DFT results

HSE06 on r2SCAN+rVV10 geometries gives a free-standing (-111) slab of monoclinic (P21/c) HfO2 with 2 cation layers (with 4 H2O taken up on each face per 44 Å² cell) (remark: not checked against measurements) a ΔE vs. bulk m-phase (P21/c) and free H2O at 0 K of -209.5 meV per cation.
LAK on r2SCAN geometries gives an O atom (bonded to 1 In and 2 Zn; 3.81 Å from the defect) at an O vacancy holding one H (charge +1; as H on metal; the missing O was bonded to 2 Ga and 1 Zn; nearest metals Ga at 1.9 Å, Zn at 1.9 Å, Ga at 2.4 Å, Ga at 3.7 Å and Zn at 3.9 Å) in amorphous In-Ga-Zn oxide (In:Ga:Zn = 1:3:2) (remark: such values missed their lab check; a learned potential made the glass) a ¹⁷O C_Q of 3.86 MHz.
r2SCAN+rVV10 gives the ligand transfer F* + SiCl4 → Cl* + SiFCl3, which hands Cl to a top Al atom (originally bonded to 3 O and 3 F; already with 1 Cl in place of as many F) on fluorinated α-Al2O3(0001), with 15.3 F per nm² (1.37 nm² cell) (remark: this method missed its lab check on barriers; a higher saddle may lie on the way; a surface atom is also pulled from its site) a ΔE‡ relative to the adsorbed state of 2.84 eV, an ETS − E_separated reactants of 2.52 eV, a reverse reaction barrier with the products still adsorbed of 0.95 eV and a max_(i<j) (Ej − Ei) along the reaction path, including desorption of 2.84 eV.
HSE06 hybrid DFT gives substitutional Cl at the O site in a-InGaZnO with In:Ga:Zn = 5:1:6 (mean over sites) (remark: a learned potential made the glass; not checked against measurements) an energy change on filling the oxygen vacancy from ½Cl2 (charge 0 before and +1 after, Fermi level at the conduction band edge, negative if favourable) of -1.71 eV and an energy change on filling the oxygen vacancy from ½Cl2 (charge +2 before and +1 after, Fermi level at the conduction band edge, negative if favourable) of -1.48 eV.
B3LYP-D4/C-PCM predicts that the second transition state in the aqueous cleavage of the Si-O bond of Si(CH2SiH3)(OH)2-OSiH3 (a cluster model of a low-k film or a silane's monolayer) by acid hydrolysis with H3O⁺ (3 further explicit waters, etchant at 1 mol/L, associative path; at this point: Si-O breaks and H transfer) has a Si-O bond distance (bond to the leaving group) of 2.058 angstrom and an absolute value of the imaginary frequency of 447 cm-1.
r2SCAN meta-GGA predicts that an O atom (bonded to 1 In and 3 Zn; 3.87 Å from the defect) at interstitial H (charge +1; as a hydroxyl; nearest metals Zn at 2.2 Å, Zn at 2.4 Å, Zn at 2.4 Å, Ga at 2.6 Å and Zn at 2.8 Å) in amorphous oxide with a metal composition of In:Ga:Zn = 1:3:6 (remark: not checked against measurements; a learned potential made the glass; includes a lasting rearrangement of the glass; without the cell's charged background, about 0.2 eV higher per unit of positive charge; with the core hole its sign may differ) has an initial-state O 1s core-level shift (CLS) from the mean O binding energy in the defect-free film of -0.20 eV and an initial-state O 1s core-level binding energy shift relative to the same atom in the defect-free structure of 0.02 eV.
r2SCAN+rVV10 gives the reaction Si-O + H2O → Si-OH + H-O of one molecule with one Si-O bond in a-ZrSiO4 (at one 1.64 Å bond picked for a low transition state, with the attacked Si bonded to 4 O, and the leaving O to 1 Si and 2 Zr at angles of 100° and 137° to the bond) (remark: barely checked against measurements; a learned potential made the glass; other bonds change too; probably about 0.2 eV too low, to judge by coupled cluster on molecules; the search is unsure in glasses with a metal; the highest of 2 saddles; the attacked bond doesn't fully break) a TS energy (relative to the isolated molecule and bare glass) of 0.02 eV.
scalar-relativistic CCSD(T) gives the isolated neutral Mg–Ru diatomic system (lowest electronic state found, head-on collision, by centre-of-mass energy) (remark: not checked against measurements; less sure, as one determinant describes the pair poorly) a distance of closest approach at 1 eV of 1.926 angstrom and a distance of closest approach at 1000 eV of 0.504 angstrom.
PBE0-D3(BJ)/SMD//B3LYP-D4 gives the aqueous cleavage of the Si-H bond of Si-H on the dimer of a nine-atom cage cut from Si(100) and capped with H (a cluster model of silicon) by HF2⁻ (3 further explicit waters, etchant at 1 mol/L, associative path) (remark: this method missed its lab check) a Gibbs free energy of the reactant complex relative to the separated reactants at 25 °C of 30.9 kJ mol⁻¹, a G_rel of the 1st TS (forming Si–F bond, 25 °C, zero at separated reactants) of 92.2 kJ mol⁻¹, a Gibbs free energy of the intermediate (adduct) relative to the separated reactants at 25 °C of 67.3 kJ mol⁻¹, a Gibbs free energy of TS2 (Si–H bond cleavage with H transfer) relative to the separated reactants at 25 °C of 107.9 kJ mol⁻¹ and a G(product complex) − G(separated reactants) at 25 °C of -3.3 kJ mol⁻¹.
HSE06 at r2SCAN's lattice predicts that the complex formed by a carbon substitutional on silicon and a germanium substitutional on silicon in α-quartz SiO2 [P3221, trigonal] (charge 0, C1 symmetry, local vibrational mode: the highest of 5, in a phonon gap) (remark: its lab check passed, but had no case like this) has a wave number within the harmonic approximation of 1060 cm-1.
r2SCAN+rVV10 predicts that SrZrO3 crystallized in a perovskite lattice ((111) film at +2% biaxial strain, space group P21/c) (remark: not checked against measurements) has a calculated energy band gap of 4.15 eV.
r2SCAN+rVV10 predicts that a C atom (bonded to 3 C and Ru; one of 2 alike) of gaseous bis(ethylcyclopentadienyl)ruthenium (Ru(EtCp)2) (isolated molecule) has a d_min(C–C) of 1.43 angstrom, a maximum C–C bond length of 1.50 angstrom and a bond distance R(C–Ru) of 2.19 angstrom.
harmonic transition-state theory on RPBE//rev-vdW-DF2 gives HCHO* → CH2* + O* on the Si-terminated tetragonal WSi2(112) surface (remark: the surface itself rearranges) a log10 of the forward rate constant in s⁻¹ at 200 °C of 4.1, a log10 of the forward rate constant in s⁻¹ at 300 °C of 5.7, a log10 of the forward rate constant in s⁻¹ at 400 °C of 6.8, a lg(k_rev/s⁻¹) at 300 °C, site-normalised, unit coverages of -0.9 and a log10 of the reaction probability per gas-surface collision at 300 °C of -1.3.
scalar-relativistic r2SCAN predicts that an isolated pair of neutral Si and Lu atoms (lowest electronic state found, spin-unrestricted) has a number of spin-up minus spin-down electrons with the atoms 2 Å apart of 1.
r2SCAN ΔSCF predicts that a bismuth substitutional on gallium in beta-Ga2O3 [C2/m, monoclinic] (charge 0, on the Ga site with 6 O at 1.94 to 2.07 Å, atom: O with 3 Ga at 1.86 to 1.99 Å, 3.1 Å from the defect) (remark: such values missed their lab check) has an O 1s XPS chemical shift vs. the equivalent site in the defect-free crystal of 0.26 eV, a ΔEB(O 1s) relative to the perfect-crystal O site average of 0.38 eV, an initial-state O 1s binding-energy shift with respect to the corresponding site in the pristine crystal of 0.41 eV and a final-state relaxation contribution to the O 1s BE shift from the perfect-lattice value at the same site of -0.15 eV.
transition-state theory on r2SCAN+rVV10 (no better than guessing on published processes) predicts that the initial uptake of MoCl5 after the inhibitor acetylacetone (enol) (100 Pa; a full layer wherever it stays) on amorphous Si3N4 with 4.3 NH2/nm² and 4.3 NH/nm² vs amorphous SiO2 with 4.1 OH/nm² (precursor at 10 Pa) (remark: this method missed its lab check on sticking probabilities; first steps on ideal surfaces, not a film's selectivity; one patch of a glass that a learned potential made; the limits are for a further step that takes 1 s or no time; the slab has a lower form; this approach missed its lab check on selectivity; uptake on Si3N4 may be too high; uptake on SiO2 may be too low) has a lower-bound estimate of the decadic logarithm of the uptake-rate ratio of Si3N4 to SiO2 at 550 °C of -33.6 and an upper limit of log10 of the uptake rate on Si3N4 over that on SiO2 at 550 °C of -20.0.
HSE06-D3(BJ)//r2SCAN+rVV10 gives the etch step I(g) → I (on its neighbour Si), with the surface's Si-Si parted (the first reaction of I• near the Si-Si chain bond of (*Si)(*SiH)2SiI) on Si(110) with one H on each top Si atom (1.25 nm² cell) (remark: this method missed its lab check on barriers; a barrierless path may exist; another bond may react more easily; semilocal DFT tends to lower or remove radicals' barriers; without the halogen atom's spin-orbit coupling) an ETS − E_separated reactants of -0.30 eV.
HSE06 at r2SCAN's lattice predicts that the complex formed by the carbon self-interstitial and an interstitial oxygen atom in 4H-SiC (4H polytype, charge 0, C1 symmetry, local vibrational mode: the 2nd highest of 6) has a wave number within the harmonic approximation of 1112 cm-1.
rev-vdW-DF2 gives the net ALD reaction Ni(PF3)4(g) + 2/3 Si3H8(g) → NiSi2(s) + 8/3 H2(g) + 4 PF3(g) (remark: this method missed its lab check, putting depositions too far uphill) an electronic energy change of the reaction, ΔE of 0.37 eV, a reaction Gibbs energy at 200 °C with all gaseous species at partial pressures of 1 bar of -3.11 eV, a reaction Gibbs energy at 300 °C with all gaseous species at partial pressures of 1 bar of -3.76 eV and a reaction Gibbs energy at 400 °C with all gaseous species at partial pressures of 1 bar of -4.40 eV.
r2SCAN meta-GGA predicts that C on Si's site with added H near the interface of SiO2 on Si(001) (3.8 Å into the Si from interface 1) (remark: one site in one model; not checked against measurements) has a H binding energy at fixed charge state q = 0 (free-atom reference, positive = bound) of 2.06 eV, a binding energy Eb with respect to a free H atom (EF at the Si VBM, Eb > 0 if bound) of 2.06 eV, an Eb vs. free H atom (EF at Si midgap, positive if bound) of 2.06 eV and a binding energy relative to an isolated H atom with the Fermi level at the Si conduction band minimum (positive = bound) of 2.06 eV.
GGA-PBEsol gives rutile TiO2 codoped with 1 Ga_Ti and 1 Ta_Ti per 16 f.u. (lowest arrangement found, stress-free, space group Fmmm, the ideal rutile cell's axes a ≤ b, single domain at 0 K and fixed strain) (remark: the same calculation in r2SCAN+rVV10 missed its lab check; a very soft mode makes the permittivity uncertain along one axis; functionals disagree over twofold along one direction; its symmetry isn't settled; undoped rutile TiO2 comes out much too soft) a lower bound on the mean static permittivity of 1100, a lower bound on the static permittivity along a of 1100, a lower bound on the static permittivity along b of 1100 and a static dielectric tensor component εcc of 1950.
optB88-vdW on rev-vdW-DF2 geometries gives an ordered monolayer of the thiol C11H24S (R-SH → RS* + ½ H2, R = undecyl) on Pt(111) (clean surface) (5 molecules per nm², 1 per cell) (remark: not checked against measurements) a per-molecule reaction energy ΔEr (from the uncoated surface and gaseous reactant, ΔEr < 0 favorable) of -2.55 eV.
HSE06 on r2SCAN geometries gives As on Te's site at the coherent twin boundary on (111) in CdTe [F-43m] (a rotation twin, charge -1) (remark: not checked against measurements) a dopant segregation energy at the site closest to the fault plane, taken from the side of the polar fault with the lower dopant energy, negative values meaning segregation is favored of 0.015 eV and a dopant segregation energy at the most favorable site near the fault, taken from the side of the polar fault with the lower dopant energy, negative values meaning segregation is favored of 0.007 eV.
HSE06 hybrid DFT predicts that BaAg5 [P6/mmm] (r2SCAN structure) has an average Fermi velocity of 8.82 ×10⁵ m/s.
r2SCAN+rVV10 predicts that a single In atom on a free-standing 1H-MoS2 sheet one layer thick, with one S vacancy on its upper face, stretched 4% biaxially (remark: not checked against measurements; assumes that the spin changes freely) has an out-of-plane diffusion barrier across the sheet from the top side, from the landing site of 4.56 eV and a through-sheet diffusion barrier from below, starting at the landing site of 4.21 eV.
rev-vdW-DF2 gives SiH2I2 adsorbed on the Ni/Si termination of NiSi(111) (remark: some starts fell apart, so it may be short-lived) a ZPE change on adsorption of 0.01 eV, a Bader net charge Q_ads of 0.07 e, an adsorption-induced work function change at a coverage of one adsorbate per 1.16 nm² of -0.60 eV and a highest unscaled harmonic adsorbate frequency ω_max of 2184 cm-1.
r2SCAN+rVV10 predicts that pyridine adsorbed on GaN(0001), with NH2 on three in four of the top Ga atoms and NH3 on the rest (coverage 0.95 per nm², intact) (remark: the slab has an unscreened polarization field) has an adsorption-induced deformation energy of the surface of 0.01 eV, a deformation energy of the adsorbate of 0.00 eV, an interaction energy between the distorted adsorbate and distorted surface of -0.53 eV and a nonlocal dispersion contribution to the adsorption energy of -0.30 eV.
LAK + Boltzmann transport with a constant mean free path predicts that YMgTl [P-62m] (r2SCAN structure) (remark: not checked against measurements) has a three-axis average of the transverse orbital MR at a field-mean free path product of 100 T nm of 2.1 %, a three-axis average of the transverse orbital MR at a field-mean free path product of 1000 T nm of 110 %, a longitudinal orbital magnetoresistance Δρ/ρ at Bℓ = 100 T nm, averaged over three axes of 0.58 % and a longitudinal orbital magnetoresistance Δρ/ρ at Bℓ = 1000 T nm, averaged over three axes of 12 %.
optB88-vdW//rev-vdW-DF2 predicts that NH3 adsorbed on Mo(110) precovered with 1.1 PhEt per nm² (1.75 nm² cell, PhEt: ethylbenzene) (remark: the same calculation in rev-vdW-DF2 missed its lab check on clean surfaces; the clean surface's cell may differ in width) has a ΔΔE_ads vs. clean surface (positive = weaker binding) of 0.09 eV.
a collision-limit estimate on ωB97M(2)//PBE0-D3(BJ) predicts that the gas-phase reaction Hf(OMe)4(py) → Hf(OMe)4 + pyridine (py: pyridine) (remark: not checked against measurements) has an upper-bound log10 k(p→∞) at 200 °C, with k in s⁻¹ of 10.7, an upper-bound log10 k(p→∞) at 300 °C, with k in s⁻¹ of 12.0 and an upper-bound log10 k(p→∞) at 400 °C, with k in s⁻¹ of 12.9.
LC-ωPBE-D3(BJ)/SMD//B3LYP-D4 predicts that the aqueous cleavage of the Si-H bond of Si-H at a corner of a ten-atom cage cut from silicon and capped with H, as on a (111) face (a cluster model of silicon) by HF2⁻ (3 further explicit waters, etchant at 1 mol/L, associative path) (remark: this method missed its lab check; the change with temperature is unreliable) has a log10 of the per-bond transition state theory rate in s⁻¹ at 80 °C in 1 M etchant of -8.6.
DD-PBE0 gives interstitial O in amorphous Ga-Zn oxide (Ga:Zn = 2:1) (at a site where it rests at charge 0 as a peroxide ion, with O bonded to Ga at 1.89 Å, Zn at 2.22 Å, and O bonded to Ga at 1.86 Å, Zn at 2.05 Å, Fermi level at the conduction band minimum, against ½O2) (remark: a learned potential made the glass; not checked against measurements, and a related check on crystals missed; a single hole may be bound too weakly; one site in one model) a formation energy at charge -1 of -0.80 eV.